Simulation summary

crystal  space group  system  theory  remark  result
4H-SiC  P6_3mc, No. 186  pair made of a substitutional chlorine impurity at the carbon site and a substitutional gallium impurity at the silicon site, 4H polytype, charge +1, spin 1/2, on the hexagonal site of C and the hexagonal site of Si, about Cs symmetry, nucleus: Cl with 3 Si at 2.22 to 2.47 Å and 1 Ga at 2.36 Å, part of the defect, 2.47 Å from the atom with the most spin  DD-PBE0 on HSE06 geometries  -  ∫(ρ↑ − ρ↓) dV over the atom's Voronoi cell 0.021 electrons
the gas-phase protolysis Pt(CH3)3Cp + N2H4 → Pt(NH2NH)(CH3)3 + CpH  -  -  ωB97X-D3(BJ)  -  reaction entropy change ΔS at 298 K and a pressure of 1 bar 7.2 J/(mol K); zero-point energy correction to the reaction enthalpy -5.1 kJ mol⁻¹
In-Zn-O in the amorphous phase (In:Zn at. ratio 1:5)  -  Zn atom (bonded to 3 O; to 4 O without the defect; 1.84 Å from the defect) at an O vacancy (charge 0; the missing O was bonded to 4 Zn; nearest metals Zn at 1.6 Å, Zn at 1.7 Å, Zn at 1.8 Å, Zn at 2.5 Å and In at 3.0 Å)  LAK on r2SCAN geometries  such values missed their lab check; a learned potential made the glass; it may ionize in a larger cell; the sign means little, as η is near 1  ⁶⁷Zn quadrupolar coupling constant C_Q -18.8 MHz
Ge  Fd-3m, No. 227  ordered substitutional alloy with Si occupying 1/16 of the Ge sites, Ge15Si (F-43m), uncharged cell, pure shear stress on (111) along [11-2], other stresses zero  HSE06 on r2SCAN geometries  on a coarse k-mesh that may miss the band edges  E_g at the highest stress reached in r2SCAN (highest filled to lowest empty state, 0 if the impurity supplies carriers) 0.00 eV
GaP  -  pair made of a substitutional oxygen impurity at the phosphorus site and hydrogen in an interstitial position, charge 0, C3v symmetry, local vibrational mode: the 3rd highest of 4, shared by the defect's O and H, 2-fold degenerate  HSE06 at r2SCAN's lattice  the cell may be too small  ω_harm (64-site cell, 1 k-point) 436 cm-1
[Cr(NH3)(H2O)5]³⁺/[Cr(NH3)(H2O)5]²⁺ redox couple in water  -  -  ωB97M-V/C-PCM//B3LYP-D4 with no outer waters and a literature proton hydration energy  the same calculation in ωB97M-V/SMD missed its lab check  standard-state reduction potential referenced to SHE 0.97 V
SiO2 on the Si3N4 substrate  -  Si atom (bonded to 3 O at 1.60 to 1.62 Å and 1 N at 1.69 Å; 4.2 Å from the defect's centre; 0.4 Å into the amorphous SiO2 from the interface) at interstitial O (charge 0; 0.5 Å into the amorphous Si3N4 from the interface) in a stack  r2SCAN ΔSCF on HSE06 geometries  atoms' shifts narrowly missed their lab check; one small model of the interface; the frozen core made Si's shifts 12% too large in test molecules  ΔE_B(Si 2p) relative to the same atom in the defect-free system -0.02 eV
Si(001)-2x1 with a chemisorbed H layer  -  band of the bend of GeH bonded to Ge and two Si (4 modes per cell) at the reacting site before the step BH3(g) + H* → BH2* + H2(g) (at a surface Ge atom next to Ge), 2.4 nm² supercell  DFT (PBEsol)  not checked against measurements  IR intensity per cell from the dynamic dipole normal to the surface 0.1 km/mol
hydroxylated monoclinic HfO2(001) surface (7.6 bridging OH/nm²)  -  surface Hf atom (bonded to 6 O, and to O of the adsorbate; 1.1 Å below the adsorbate-free surface's top heavy atom) beside intact adsorbed H2O, adsorption density 0.95 nm⁻²  HSE06 ΔSCF on r2SCAN+rVV10 geometries  its lab check passed, but had no case like this; its calibration, in a metal, may not carry over; less sure for a transition metal in a compound  E_B(Hf 4f7/2) (adsorbate-free surface E_vac = 0, calibrated to one experimental line) 21.50 eV
anatase TiO2 (I41/amd) doped with Sn on 3.12% of the Ti sites (9.1×10²⁰ cm⁻³)  -  periodic dopants in the neutral charge state, lattice vectors of the r2SCAN-relaxed undoped host, spin-orbit effects omitted  LAK on r2SCAN geometries  not checked against measurements  electron–dopant coupling strength (RMS matrix element × cell volume, Δk = 0.66 Å⁻¹, 0.12 eV from the CB edge) 62 eV Å³
uncoated GaN(10-10) substrate  -  ordered monolayer of the phosphonic acid C11H25O3P (R-PO(OH)2 → RPO3H* + H*, R = undecyl, H* on a surface anion)  BEEF-vdW on rev-vdW-DF2 geometries  this kind of calculation missed its lab check; at one density or more, protons moved, so the layer isn't quite the equation's product  grafting density σ with minimum energy per molecule (σ = 2.43, 3.04 or 4.06) 3.04 molecules/nm²
bare β-Si3N4(0001)  -  Si atom (in C2H7Si; bonded to H and 2 C, and to N of the surface) of reacted SiHMe3 (split into C2H7Si (on N and Si) and CH3 (on Si)), coverage 0.67 per nm²  r2SCAN ΔSCF on r2SCAN+rVV10 geometries  not checked against measurements; the surface is metastable, as it has a lower form; other products may be lower  core-level Si 2p3/2 binding-energy shift (relative to Si bonded to H and 3 C in gaseous SiHMe3) 1.31 eV; initial-state part of the Si 2p3/2 shift (relative to Si bonded to H and 3 C in gaseous SiHMe3) 2.79 eV; final-state (screening) part of the Si 2p3/2 shift (relative to Si bonded to H and 3 C in gaseous SiHMe3) -1.48 eV
step with initial state cyclo[CCCHCHCH]* and final state CCHCHCHC* on Pt (111)  -  -  RPBE//rev-vdW-DF2  -  transition-state energy relative to the adsorbed reactant 0.45 eV
the reaction SiH3N(CH3)2* → SiH2N(CH3)2* + H* on Co/Si-terminated CoSi(100) precovered with 3.4 N(CH3)2 per nm²  -  1.17 nm² cell  harmonic transition-state theory on rev-vdW-DF2  this method missed its lab check on clean surfaces' barriers; the layer rearranges into a higher form than its reference, and a lower one may exist; it may split as it lands; may be too fast, as any rise to the separated fragments isn't counted  log10(k_f/s⁻¹) at 200 °C 13.0; log10(k_f/s⁻¹) at 300 °C 13.0; log10(k_f/s⁻¹) at 400 °C 13.1
NiAl  Pm-3m, No. 221  V_Ni–I complex, I adjacent to 8 Al and 6 Ni  r2SCAN meta-GGA  -  lowest of the three local vibrational mode energies of I (host atoms fixed) 17 meV; I LVM energy (middle of 3 modes, fixed host) 17 meV; highest vibrational mode energy ħω of I (host atoms fixed) 17 meV
m-ZrO2  -  pair made of a substitutional calcium impurity at the zirconium site and fluorine in an interstitial position, q = -3  r2SCAN meta-GGA  such values missed their lab check  initial-state shift in O 1s core-electron binding energy (ΔCEBE) from its perfect-crystal value, for a single atom 2.0 Å from the defect center -1.23 eV; initial-state shift in O 1s core-electron binding energy (ΔCEBE) from its perfect-crystal value, for a single atom 2.1 Å from the defect center -1.11 eV; initial-state shift in O 1s core-electron binding energy (ΔCEBE) from its perfect-crystal value, for a single atom 2.6 Å from the defect center -0.81 eV; initial-state shift in O 1s core-electron binding energy (ΔCEBE) from its perfect-crystal value, for a single atom 2.7 Å from the defect center -0.87 eV; initial-state O 1s BE shift vs. pristine bulk (one atom at 3.0 Å from the defect center, lower-valued of 2 distinct environments there) -0.60 eV; initial-state O 1s core-level binding energy shift relative to the pristine crystal for an atom 3.0 Å from the defect center (higher value of 2 inequivalent site types at that distance) -0.39 eV